reaction Ru(cymene)(chd)* + O* → Ru(cyclo[C(C(CH3)2)CHCHC(CH3)CHCH])(chd)* + OH* on Ru(0001) precovered with 5.0 O per nm², 1.59 nm² cell, chd: 1,3-cyclohexadiene, cymene: p-cymene
functional: r2SCAN+rVV10//rev-vdW-DF2
remark: the same calculation in rev-vdW-DF2 missed its lab check on clean surfaces' barriers; the clean surface's cell may differ in width
TS energy shift, covered minus clean surface, gas-referenced: 1.26 eV

elementary step CH₃OH* → CH₂OH* + H* on C₆H₆-covered Mo(110) with 1.7 preadsorbed C₆H₆ per nm², 1.75 nm² cell
functional: r2SCAN+rVV10//rev-vdW-DF2
remark: the same calculation in rev-vdW-DF2 missed its lab check on clean surfaces' barriers; the clean surface's cell may differ in width
TS energy shift, covered minus clean surface, gas-referenced: 0.07 eV

reaction H2O2* → 2 OH* on Rh(111) precovered with 1.9 (MeCp) per nm², 1.57 nm² cell
functional: rev-vdW-DF2
remark: this method missed its lab check on clean surfaces' barriers; the clean surface's value is doubtful; the clean surface's cell may differ in width
TS energy shift, covered minus clean surface, gas-referenced: -0.07 eV